Computed values

Within PBEsol, MgGeN2 (space group R3m) is found to have a bulk modulus B of 140 GPa.
Within LDA, Hg3S2Se (space group I-4m2, #119) is found to have a bulk modulus B of 62 GPa.